Simulation summary

a stack of WS2, MoS2 and WS2 (bottom to top) in AbA BcB CaC stacking, sites lettered from the bottom, anions in capitals, strained to a common lattice by optB86b-vdW (remark: not checked against measurements; this method probably binds layers somewhat too strongly) => interlayer E_bind (per interface) 25.13 meV/Å^2